DFT results

| Formula | Space group | System | Method | Remark | Result |
|---|---|---|---|---|---|
| VSn2S5Se | P3m1, #156 | - | r2SCAN+SOC | - | N(E) within ~0.2 eV of EF 0.198 states/eV per atom; max. atomic spin moment ms 1.390 μ_B; maximum absolute local orbital moment 0.028 μ_B |
| CaCuAsF | P4/nmm | - | HSEsol | doubtful | N(E) within ~0.2 eV of EF 0.216 states/eV per atom |
| HfCo4Zn2Ge | P4/mmm, #123 | lattice parameters set to HfRu4Zn2Ge values | DFT (PBEsol) | - | N(E) within ~0.2 eV of EF 0.631 states/eV per atom; spin polarization near the Fermi level 5.45 %; max. atomic spin moment ms 0.057 μ_B |
| CaCuBr6 | R-3, #148 | - | DFT (PBEsol) | - | N(E) within ~0.2 eV of EF 1.129 states/eV per atom |
| MoSi2-type Cr2Al | - | - | HSE06 hybrid DFT | - | N(E) within ~0.2 eV of EF 0.473 states/eV per atom; Fermi velocity averaged over the Fermi surface 4.856 10⁵ m/s |
| Fe2Ni | Immm | - | AM05 | - | N(E) within ~0.2 eV of EF 0.830 states/eV per atom; Fermi velocity averaged over the Fermi surface 3.082 10⁵ m/s; spin polarization near the Fermi level -54.39 %; max. atomic spin moment ms 2.518 μ_B |
| WTaSiGe3 | C2 | on the lattice of WHfSiGe3 | r2SCAN meta-GGA | - | N(E) within ~0.2 eV of EF 0.420 states/eV per atom |
| Ba2Pd6GaAs | R-3m, #166 | under uniaxial strain of -1% in the [0001] direction | DFT (PBEsol) | doubtful: the average over energy may be far from the value at the Fermi level itself, and can even change the other way | N(E) within ~0.2 eV of EF 0.315 states/eV per atom |
| BaCu4As2 | R-3m, #166 | biaxially strained by +1.6% in the (0001) plane | r2SCAN meta-GGA | - | N(E) within ~0.2 eV of EF 0.181 states/eV per atom; strain energy 4.845 meV atom⁻¹; mean biaxial stress (tension positive) 2.869 GPa |
| ZrTi4Ir | C2/m, #12 | biaxially strained by +2.25% in the (001) plane | BEEF-vdW | - | N(E) within ~0.2 eV of EF 1.244 states/eV per atom; strain energy 10.78 meV atom⁻¹; mean biaxial stress (tension positive) 4.731 GPa |
| Hf4C2GeZn | P-6m2, #187 | - | DFT (PBEsol) | - | N(E) within ~0.2 eV of EF 0.467 states/eV per atom |
| Ba2Pt3AgSn4 | P-4m2, #115 | - | DFT-LDA | - | N(E) within ~0.2 eV of EF 0.510 states/eV per atom |
| fcc elemental silver | - | - | SCC-DFTB (tight binding) | - | N(E) within ~0.2 eV of EF 0.338 states/eV per atom; Fermi velocity averaged over the Fermi surface 11.67 10⁵ m/s |
| Ba2Fe2OSe2Br2 | I4/mmm, #139 | - | DFT-LDA | - | N(E) within ~0.2 eV of EF 0.703 states/eV per atom; spin polarization near the Fermi level -72.21 %; max. atomic spin moment ms 3.381 μ_B |
| LaNi4In | Cmmm, #65 | - | DFT (PBEsol) | - | N(E) within ~0.2 eV of EF 0.622 states/eV per atom |
| BaPdPt2O6 | Cmmm, #65 | - | SCAN+rVV10 | - | N(E) within ~0.2 eV of EF 0.149 states/eV per atom |
| SrMg5 | P6/mmm, #191 | - | r2SCAN meta-GGA | - | N(E) within ~0.2 eV of EF 0.533 states/eV per atom |
| MgCd3S3Se | Pmmm, #47 | - | DFT (PBEsol) | - | N(E) within ~0.2 eV of EF 0.098 states/eV per atom |
| Pt3Al | Pm-3m, #221 | biaxially strained by -2% in the (111) plane | LAK | - | N(E) within ~0.2 eV of EF 0.646 states/eV per atom; Fermi velocity averaged over the Fermi surface 3.981 10⁵ m/s; strain energy 15.58 meV atom⁻¹; mean biaxial stress (tension positive) -8.732 GPa |
| ordered Sn0.5Ge1.5Pb3 | I-4m2, #119 | biaxially strained by +3% in the (001) plane | r2SCAN meta-GGA | - | N(E) within ~0.2 eV of EF 0.240 states/eV per atom; strain energy 8.277 meV atom⁻¹; mean biaxial stress (tension positive) 1.195 GPa |
| Ta2MoSe4Te2 | P3m1, #156 | biaxially strained by +1.5% in the (0001) plane | rVV10 | - | N(E) within ~0.2 eV of EF 0.754 states/eV per atom; strain energy 5.772 meV atom⁻¹; mean biaxial stress (tension positive) 2.352 GPa |
| La3ScPt4 | P4/mmm, #123 | lattice parameters set to Ca3ScPt4 values | HSE03 | doubtful | N(E) within ~0.2 eV of EF 0.614 states/eV per atom |
| LaNiO2 | P4/mmm | +2.4% uniaxial strain along [001], other dimensions held | r2SCAN meta-GGA | - | N(E) within ~0.2 eV of EF 0.124 states/eV per atom; spin polarization near the Fermi level 64.85 %; max. atomic spin moment ms 0.934 μ_B; strain energy 5.796 meV atom⁻¹; uniaxial tensile stress (negative in compression) 5.703 GPa |
| YWO4 | Cmmm, #65 | biaxially strained by +3% in the (010) plane | TASK | - | N(E) within ~0.2 eV of EF 0.412 states/eV per atom |